DFT results

Sr4Mg3 (No. 139)
functional: DFT (r2SCAN)
unit cell dimension a: 4.071 Å
unit-cell edge length c: 33.92 Å
density ρ: 2.501 g/cm³
mean nearest-neighbour (NN) spacing: 3.518 Å
minimum atomic pair distance r_min: 3.238 Å

In5Sn (No. 155), neutral V_In (next to 9 In and 3 Sn), calculated in a cell of 24 atoms
functional: OFR2
remark: doubtful
density of states within about 0.4 eV of the Fermi energy: 0.547 states/eV per atom

Cr3FeCo8 (No. 8)
functional: DFT (r2SCAN)
remark: doubtful: a missing or small moment may come from starting with too little spin, or none
ΔHf: 0.34 eV/atom

MgCdS2 (No. 115), neutral V_Cd, relative to the pure elements, supercell of 32 atoms
functional: DFT-PBEsol
E_form: 4.56 eV

YZn12 (No. 12), Mg_Zn (site 3 of 3), 1-in-24 replacement
functional: HISS
density of states within about 0.4 eV of the Fermi energy: 0.185 states/eV per atom

In2TeSe (No. 166)
functional: DFT (r2SCAN)
ΔHf: -0.45 eV/atom

Na6CdGe2 (No. 12), (010) facet, film thickness 10.4 Å
functional: DFT-PBEsol
density of states within about 0.2 eV of the Fermi energy: 0.217 states/eV per atom

FrCdI3 (No. 12), (110) facet, film thickness 17.4 Å
functional: MS1
ionization energy: 6.27 eV

La3Rh2In2Ga (No. 38)
functional: DFT-PBEsol
density of states within about 0.4 eV of the Fermi energy: 0.750 states/eV per atom
Hill-averaged shear modulus GH: 24.00 GPa
isotropic Young's modulus in the Voigt–Reuss–Hill (VRH) scheme: 64.63 GPa
highest Γ-point phonon frequency of the simulation cell: 163.0 1/cm
formation energy referenced to the P-62m phases of La3Rh2In3 and La3Rh2Ga3: 0.344 meV/atom
Poisson's ratio (Voigt–Reuss–Hill average): 0.346

SrCaNi4F12 (C2/m)
functional: DFT (r2SCAN)
maximum spin magnetic moment on a single atom: 1.756 μ_B
median photon energy of the optical transitions: 13.61 eV
formation energy referenced to the P-31m phases of SrNi2F6 and CaNi2F6: 5.638 meV/atom

CrNbF6 (No. 123)
functional: DFT-PBEsol
density of states within about 0.4 eV of the Fermi energy: 0.372 states/eV per atom
spin polarisation near the Fermi level: -25.62 %
maximum spin magnetic moment on a single atom: 3.116 μ_B

CuCo2As2O8 (No. 2)
functional: DFT (r2SCAN)
calculated band gap: 0.37 eV

ScGa3Al2N6 (P-4m2), Zn substituting for Ga (site 1 of 2), 1 in 12
functional: HSEsol
calculated highest occupied to lowest unoccupied eigenvalue gap: 0.000 eV
maximum spin magnetic moment on a single atom: 0.205 μ_B

Sn6GeO8 (No. 186), neutral V_O (site 3 of 4), calculated in a cell of 30 atoms
functional: DD-r2SCANH
calculated maximum gap around the Fermi energy: 1.965 eV
calculated highest occupied to lowest unoccupied eigenvalue gap: 1.965 eV

MgNi6In5 (No. 12), (100) facet, film thickness 6.5 Å
functional: DFT (r2SCAN)
density of states within about 0.2 eV of the Fermi energy: 0.567 states/eV per atom

alpha-AgGaO2 (R-3m)
functional: hybrid DFT (HSE06)
calculated maximum gap around the Fermi energy: 2.019 eV
calculated highest occupied to lowest unoccupied eigenvalue gap: 2.019 eV
measured: band gap = 2.38 eV (α, delafossite)